Calculated properties

HSEsol gives orthorhombic Si2As2Se7 (space group #44) a cell volume per atom of 33 Å3/atom.

r2SCAN gives cubic Li2RhSb (space group #216) a cell volume per atom of 15 Å3/atom.

r2SCANh gives hexagonal KSnN (space group #186) a cell volume per atom of 20 Å3/atom.

HSE06 predicts that SrCd3O4 (space group Pm-3m) has a cell volume per atom of 14 Å3/atom.